Calculated properties

Calculations on Ag6Ca3Sn5 (Immm) with r²SCAN yield a mean Bader basin volume (Ca) of 15.1 Å³, a mean Bader basin volume (Ag) of 22.6 Å³ and a mean Bader basin volume (Sn) of 28.7 Å³. With r²SCAN, we obtain for Mg3S8Sc4 (C2/m) a mean Bader basin volume (Mg) of 5.6 Å³, a mean Bader basin volume (Sc) of 10.4 Å³ and a mean Bader basin volume (S) of 27.9 Å³. Calculations on OPtZr3 (Cmcm) with r²SCAN yield a mean Bader basin volume (Zr) of 15.5 Å³, a mean Bader basin volume (Pt) of 28.1 Å³ and a mean Bader basin volume (O) of 10.9 Å³. With r²SCAN+rVV10, we obtain for Ge2I6Sr (C2/m) a mean Bader basin volume (Sr) of 20.0 Å³, a mean Bader basin volume (Ge) of 19.6 Å³ and a mean Bader basin volume (I) of 48.3 Å³. With r²SCAN, we obtain for AlLuO3 (I4/mcm) a mean Bader basin volume (Lu) of 11.7 Å³, a mean Bader basin volume (Al) of 3.0 Å³ and a mean Bader basin volume (O) of 11.5 Å³. With r²SCAN, we obtain for Al3CoY (Pnma) a mean Bader basin volume (Y) of 16.7 Å³, a mean Bader basin volume (Co) of 29.6 Å³ and a mean Bader basin volume (Al) of 13.4 Å³. With r²SCAN, we obtain for YMgPtCu (F-43m) a mean Bader basin volume (Y) of 14.3 Å³, a mean Bader basin volume (Mg) of 6.2 Å³, a mean Bader basin volume (Pt) of 32.0 Å³ and a mean Bader basin volume (Cu) of 21.2 Å³. Calculations on Al5FrS8 (C2/m) with r²SCAN yield a mean Bader basin volume (Fr) of 33.9 Å³, a mean Bader basin volume (Al) of 4.8 Å³ and a mean Bader basin volume (S) of 27.2 Å³.